First-principles data

reaction Mo((CH3)3CN)2(N(CH3)2)2* + H* → Mo((CH3)3CN)2(N(CH3)2)* + HN(CH3)2* on Mo/Si-terminated tetragonal MoSi2(110) by harmonic transition-state theory on r2SCAN+rVV10//rev-vdW-DF2 (remark: the same calculation in rev-vdW-DF2 missed its lab check on barriers) => log10 of the site-normalized forward rate constant in s⁻¹ at unit coverages, 200 °C 3.2, log10 of the site-normalized forward rate constant in s⁻¹ at unit coverages, 300 °C 5.2, log10 of the site-normalized forward rate constant in s⁻¹ at unit coverages, 400 °C 6.5, log10 of the reverse rate coefficient in s⁻¹ per surface site at 300 °C, for unit coverages of the reacting species -7.2
cleavage of AlHCl2* into AlCl2* + H* on a D0₂₃ ZrAl3(110) slab terminated by Al by harmonic transition-state theory on rev-vdW-DF2 (remark: this method missed its lab check on barriers) => base-10 logarithm of the forward reaction rate constant in s⁻¹ at 200 °C 10.7, base-10 logarithm of the forward reaction rate constant in s⁻¹ at 300 °C 11.2, base-10 logarithm of the forward reaction rate constant in s⁻¹ at 400 °C 11.6, log10 of the reverse rate coefficient in s⁻¹ per surface site at 300 °C, for unit coverages of the reacting species 11.8, log10 of the reaction probability per gas-surface collision at 300 °C 0.0
elementary step SiH2I* + * → SiH2* + I* on Mo5Si3(110) with Si termination by harmonic transition-state theory on RPBE//rev-vdW-DF2 => base-10 logarithm of the forward reaction rate constant in s⁻¹ at 200 °C 6.8, base-10 logarithm of the forward reaction rate constant in s⁻¹ at 300 °C 7.8, base-10 logarithm of the forward reaction rate constant in s⁻¹ at 400 °C 8.5, log10 of the reverse rate coefficient in s⁻¹ per surface site at 300 °C, for unit coverages of the reacting species 4.6
the reaction Hf(MeCp)2* → Hf(cyclo[C(CH2)CHCHCHCH])(MeCp)* + H* on Hf/N-terminated HfN(100) by harmonic transition-state theory on r2SCAN+rVV10//rev-vdW-DF2 (remark: the same calculation in rev-vdW-DF2 missed its lab check on barriers; the barrier may be too low, as DFT didn't follow the whole path) => base-10 logarithm of the forward reaction rate constant in s⁻¹ at 200 °C 8.0, base-10 logarithm of the forward reaction rate constant in s⁻¹ at 300 °C 8.8, base-10 logarithm of the forward reaction rate constant in s⁻¹ at 400 °C 9.4
SiH3N(CH3)2(ad) → SiH2N(CH3)2(ad) + H(ad) on RuSi(110) (CsCl prototype, Ru/Si-terminated) with N(CH3)2 precoverage 4.1 nm⁻², surface cell area 0.97 nm² by harmonic transition-state theory on optB88-vdW//rev-vdW-DF2 (remark: the same calculation in rev-vdW-DF2 missed its lab check on clean surfaces' barriers; the surface itself rearranges; the layer rearranges into a higher form than its reference, and a lower one may exist; a pose with a barely broken bond is lower; an adsorbed state may be short-lived; an earlier saddle may be higher; may be too fast, as any rise to the separated fragments isn't counted) => base-10 logarithm of the forward reaction rate constant in s⁻¹ at 200 °C 13.0, base-10 logarithm of the forward reaction rate constant in s⁻¹ at 300 °C 13.1, base-10 logarithm of the forward reaction rate constant in s⁻¹ at 400 °C 13.1
the reaction cyclo[CH(O)CHCHCHCH]* → cyclo[CCHCH(O)CHCH]* + H* on Ir(100) by harmonic transition-state theory on RPBE//rev-vdW-DF2 => base-10 logarithm of the forward reaction rate constant in s⁻¹ at 200 °C 4.6, base-10 logarithm of the forward reaction rate constant in s⁻¹ at 300 °C 6.2, base-10 logarithm of the forward reaction rate constant in s⁻¹ at 400 °C 7.2, log10 of the reverse rate coefficient in s⁻¹ per surface site at 300 °C, for unit coverages of the reacting species 8.1
the reaction SiF3CH3* → SiF2CH3* + F* on Si/Ti-terminated Ti5Si3(0001) by harmonic transition-state theory on RPBE//rev-vdW-DF2 (remark: the program warned about an electronic state) => base-10 logarithm of the forward reaction rate constant in s⁻¹ at 200 °C 12.6, base-10 logarithm of the forward reaction rate constant in s⁻¹ at 300 °C 12.6, base-10 logarithm of the forward reaction rate constant in s⁻¹ at 400 °C 12.6, log10 of the reverse rate coefficient in s⁻¹ per surface site at 300 °C, for unit coverages of the reacting species 0.7, log10 of the reaction probability per gas-surface collision at 300 °C -1.4
H2O(a) + Cl(a) → HCl(a) + OH(a) on NiAl(100) (Al-terminated) by harmonic transition-state theory on optB88-vdW//rev-vdW-DF2 (remark: the same calculation in rev-vdW-DF2 missed its lab check on barriers; freeing the products takes more than this barrier; a lower minimum lies just before the saddle; no saddle, and the path may rise further; a reactant or product has no intact minimum) => log10 of the site-normalized forward rate constant in s⁻¹ at unit coverages, 200 °C 5.7, log10 of the site-normalized forward rate constant in s⁻¹ at unit coverages, 300 °C 6.9, log10 of the site-normalized forward rate constant in s⁻¹ at unit coverages, 400 °C 7.8
reaction Al(CH3CH(CH2)CH3)(Cp)* → Al(CH3CH(CH2)CH3)* + (Cp)* on Al/Cu-terminated η2-CuAl(001) (axes b < c < a) by harmonic transition-state theory on r2SCAN+rVV10//rev-vdW-DF2 (remark: the same calculation in rev-vdW-DF2 missed its lab check on barriers) => base-10 logarithm of the forward reaction rate constant in s⁻¹ at 200 °C 9.0, base-10 logarithm of the forward reaction rate constant in s⁻¹ at 300 °C 9.3, base-10 logarithm of the forward reaction rate constant in s⁻¹ at 400 °C 9.6, log10 of the reverse rate coefficient in s⁻¹ per surface site at 300 °C, for unit coverages of the reacting species 7.5
reaction Ti(N(CH3)2)2(NH2)(Cp)* → Ti(HN(CH3)2)(N(CH3)2)Cp(NH)* on N/Ti-terminated TiN(100) by harmonic transition-state theory on rev-vdW-DF2 (remark: this method missed its lab check on barriers; further bonds break past the saddle) => base-10 logarithm of the forward reaction rate constant in s⁻¹ at 200 °C -3.6, base-10 logarithm of the forward reaction rate constant in s⁻¹ at 300 °C -0.8, base-10 logarithm of the forward reaction rate constant in s⁻¹ at 400 °C 1.2, log₁₀ of the backward rate constant k_b (s⁻¹) at 300 °C 2.7
dissociation of adsorbed CHCOH into adsorbed CHCO and H on the Al/Ru-terminated RuAl(110) surface by harmonic transition-state theory on rev-vdW-DF2 (remark: this method missed its lab check on barriers) => base-10 logarithm of the forward reaction rate constant in s⁻¹ at 200 °C 5.7, base-10 logarithm of the forward reaction rate constant in s⁻¹ at 300 °C 7.0, base-10 logarithm of the forward reaction rate constant in s⁻¹ at 400 °C 8.0, log10 of the reverse rate coefficient in s⁻¹ per surface site at 300 °C, for unit coverages of the reacting species 2.4, log10 of the reaction probability per gas-surface collision at 300 °C 0.0
reaction Rh(acac)(cod)* → Rh(cyclo[CCH2CH2CHCHCH2CH2CH])(acac)* + H* on Rh(211) precovered with 7.3 CO per nm², 1.78 nm² cell, acac: acetylacetonate, cod: 1,5-cyclooctadiene by harmonic transition-state theory on optB88-vdW//rev-vdW-DF2 (remark: the same calculation in rev-vdW-DF2 missed its lab check on clean surfaces' barriers; may be too fast, as any rise to the separated fragments isn't counted) => base-10 logarithm of the forward reaction rate constant in s⁻¹ at 200 °C 4.0, base-10 logarithm of the forward reaction rate constant in s⁻¹ at 300 °C 5.4, base-10 logarithm of the forward reaction rate constant in s⁻¹ at 400 °C 6.5, log10 γ (reaction probability per gas-phase collision with the surface, no blocking by the layer, 300 °C) 0.0
CH3Br* → CH3* + Br* on Si-terminated HfSi(210) (b < c < a) by harmonic transition-state theory on rev-vdW-DF2 (remark: this method missed its lab check on barriers) => base-10 logarithm of the forward reaction rate constant in s⁻¹ at 200 °C 6.6, base-10 logarithm of the forward reaction rate constant in s⁻¹ at 300 °C 7.6, base-10 logarithm of the forward reaction rate constant in s⁻¹ at 400 °C 8.4, log10 of the reverse rate coefficient in s⁻¹ per surface site at 300 °C, for unit coverages of the reacting species -2.6, log10 of the reaction probability per gas-surface collision at 300 °C -0.5
reaction Ni(CH2CHCH2)2* → Ni(CH2CHCH2)* + CH2CHCH2* on Ni-terminated δ-Ni2Si(100) (axes b < a < c) precovered with 2.9 CH2CHCH2 per nm², surface cell area 1.05 nm² by harmonic transition-state theory on optB88-vdW//rev-vdW-DF2 (remark: the same calculation in rev-vdW-DF2 missed its lab check on clean surfaces' barriers; the saddle has no imaginary mode on a rigid slab; may be too fast, as any rise to the separated fragments isn't counted) => base-10 logarithm of the forward reaction rate constant in s⁻¹ at 200 °C 2.9, base-10 logarithm of the forward reaction rate constant in s⁻¹ at 300 °C 4.7, base-10 logarithm of the forward reaction rate constant in s⁻¹ at 400 °C 5.9, log10 γ (reaction probability per gas-phase collision with the surface, no blocking by the layer, 300 °C) -5.6
reaction Ni(acac)* → Ni* + acac* on Ni/Si-terminated NiSi(010) (axes b < a < c), acac: acetylacetonate by harmonic transition-state theory on rev-vdW-DF2 (remark: this method missed its lab check on barriers; the surface itself rearranges; no saddle was found on the path) => base-10 logarithm of the forward reaction rate constant in s⁻¹ at 200 °C 6.9, base-10 logarithm of the forward reaction rate constant in s⁻¹ at 300 °C 8.2, base-10 logarithm of the forward reaction rate constant in s⁻¹ at 400 °C 9.2, log10 of the reverse rate coefficient in s⁻¹ per surface site at 300 °C, for unit coverages of the reacting species -3.4
the reaction CH3OH* + Br* → CH3O* + HBr* on W(110) by harmonic transition-state theory on RPBE//rev-vdW-DF2 => log10 of the site-normalized forward rate constant in s⁻¹ at unit coverages, 200 °C -1.9, log10 of the site-normalized forward rate constant in s⁻¹ at unit coverages, 300 °C 0.6, log10 of the site-normalized forward rate constant in s⁻¹ at unit coverages, 400 °C 2.3, log10 of the reverse rate coefficient in s⁻¹ per surface site at 300 °C, for unit coverages of the reacting species 9.1
reaction MoHCp(CO)3* → MoH(cyclo[CCHCHCHCH])(CO)3* + H* on Mo(110) precovered with 11.4 O per nm², surface cell area 1.75 nm² by harmonic transition-state theory on r2SCAN+rVV10//rev-vdW-DF2 (remark: the same calculation in rev-vdW-DF2 missed its lab check on clean surfaces' barriers; a bond is so stretched that an adsorbate may be little more than its pieces; it may split as it lands; the layer has a lower arrangement that the search missed; the barrier may be far too high, as the path may not begin at the reactant's lowest pose; may be too fast, as any rise to the separated fragments isn't counted) => base-10 logarithm of the forward reaction rate constant in s⁻¹ at 200 °C -12.4, base-10 logarithm of the forward reaction rate constant in s⁻¹ at 300 °C -8.0, base-10 logarithm of the forward reaction rate constant in s⁻¹ at 400 °C -4.9
SiH3CH3* → CH3* + SiH3* on silicon-terminated C54-TiSi2(111) with 3.7 preadsorbed N(CH3)2/nm², surface cell area 1.36 nm² by harmonic transition-state theory on optB88-vdW//rev-vdW-DF2 (remark: the same calculation in rev-vdW-DF2 missed its lab check on clean surfaces' barriers; the layer rearranges into a higher form than its reference, and a lower one may exist) => base-10 logarithm of the forward reaction rate constant in s⁻¹ at 200 °C -10.4, base-10 logarithm of the forward reaction rate constant in s⁻¹ at 300 °C -6.8, base-10 logarithm of the forward reaction rate constant in s⁻¹ at 400 °C -4.3, log10 of the reverse rate coefficient in s⁻¹ per surface site at 300 °C, for unit coverages of the reacting species -0.7, log10 γ (reaction probability per gas-phase collision with the surface, no blocking by the layer, 300 °C) -18.5
reaction Pt(CH3)(Cp)* → Pt(CH3)* + (Cp)* on Pt(111) by harmonic transition-state theory on r2SCAN+rVV10//rev-vdW-DF2 (remark: the same calculation in rev-vdW-DF2 missed its lab check on barriers; an adsorbate's ring lies on the surface, and has nearly left its metal; the saddle has no imaginary mode on a rigid slab) => base-10 logarithm of the forward reaction rate constant in s⁻¹ at 200 °C 8.7, base-10 logarithm of the forward reaction rate constant in s⁻¹ at 300 °C 9.5, base-10 logarithm of the forward reaction rate constant in s⁻¹ at 400 °C 10.2
elementary step CH3CH(C)NCHCNC(CH)CH2* + * → CH3CH(C)NCHCNCCH2* + CH* on Ni(111) by harmonic transition-state theory on rev-vdW-DF2 (remark: this method missed its lab check on barriers) => base-10 logarithm of the forward reaction rate constant in s⁻¹ at 200 °C 8.5, base-10 logarithm of the forward reaction rate constant in s⁻¹ at 300 °C 9.3, base-10 logarithm of the forward reaction rate constant in s⁻¹ at 400 °C 9.8, log10 of the reverse rate coefficient in s⁻¹ per surface site at 300 °C, for unit coverages of the reacting species 10.5
decomposition of adsorbed SiHCl3 to adsorbed SiHCl2 and adsorbed Cl on silicon-terminated tetragonal WSi2(112) with 14.5 extra silicon atoms preadsorbed per square nanometer, surface cell area 1.24 nm² by harmonic transition-state theory on optB88-vdW//rev-vdW-DF2 (remark: the same calculation in rev-vdW-DF2 missed its lab check on clean surfaces' barriers; an adsorbed state may be short-lived; the search may have missed a lower arrangement of the layer; the saddle is mainly another motion than the bond's breaking) => base-10 logarithm of the forward reaction rate constant in s⁻¹ at 200 °C 8.3, base-10 logarithm of the forward reaction rate constant in s⁻¹ at 300 °C 9.0, base-10 logarithm of the forward reaction rate constant in s⁻¹ at 400 °C 9.5
reaction Zr(CH3O)(MeCp)2(CH3)* → Zr(CH3O)(MeCp)(CH3)* + (MeCp)* on Si-terminated ZrSi2(021) (axes c < a < b) by harmonic transition-state theory on r2SCAN+rVV10//rev-vdW-DF2 (remark: the same calculation in rev-vdW-DF2 missed its lab check on barriers; the saddle is mainly another motion than the bond's breaking) => base-10 logarithm of the forward reaction rate constant in s⁻¹ at 200 °C -8.0, base-10 logarithm of the forward reaction rate constant in s⁻¹ at 300 °C -4.6, base-10 logarithm of the forward reaction rate constant in s⁻¹ at 400 °C -2.2, log10 of the reverse rate coefficient in s⁻¹ per surface site at 300 °C, for unit coverages of the reacting species -10.2, log10 of the reaction probability per gas-surface collision at 300 °C -10.4
the reaction Mo(HCl)(NH)* → Mo(NH)* + HCl* on Mo/N-terminated β-Mo2N(001) by harmonic transition-state theory on rev-vdW-DF2 (remark: this method missed its lab check on barriers) => base-10 logarithm of the forward reaction rate constant in s⁻¹ at 200 °C 8.9, base-10 logarithm of the forward reaction rate constant in s⁻¹ at 300 °C 9.5, base-10 logarithm of the forward reaction rate constant in s⁻¹ at 400 °C 10.0
the reaction Ru(tmm)(CO)3* → Ru(CH2C(CH)CH2)(CO)3* + H* on Ru(10-15) precovered with 8.9 CO per nm², 1.69 nm² cell, tmm: trimethylenemethane by harmonic transition-state theory on rev-vdW-DF2 (remark: this method missed its lab check on clean surfaces' barriers; an adsorbed state may be short-lived; may be too fast, as any rise to the separated fragments isn't counted) => base-10 logarithm of the forward reaction rate constant in s⁻¹ at 200 °C 3.3, base-10 logarithm of the forward reaction rate constant in s⁻¹ at 300 °C 5.0, base-10 logarithm of the forward reaction rate constant in s⁻¹ at 400 °C 6.2